Calculated properties

1. Sc2HfZn6 [P6/mmm], neutral Hf-on-Sc antisite, 27-atom cell, from the pure elements: SevenNet-l3i5 (machine-learned potential) energy of formation 0.4 eV
2. NiSe [P-3m1], neutral Ni vacancy, 36-atom cell, Ni-rich: r²SCAN (remark: doubtful: it includes the strain energy of another functional's geometry) energy of formation 1.0 eV
3. CaRh₄P₃ [P4/mmm], neutral phosphorus vacancy defect (VP) (8-fold site), 32-atom cell, from the pure elements: SCAN (remark: doubtful: it includes the strain energy of another functional's geometry) energy of formation 3.3 eV
4. La₃RhIn₃Si₂ [P31m], neutral silicon vacancy defect (VSi), 27-atom cell, from the pure elements: PET-OMAD-S (machine-learned potential) energy of formation 0.9 eV